Simulation summary

- AgZnGaTe3 in I-42d, (001) surface: r2SCAN+rVV10 surface energy 0.48 J/m2
- BiSc3Te2 in No. 71: r2SCAN+D4 formation energy -1.16 eV/atom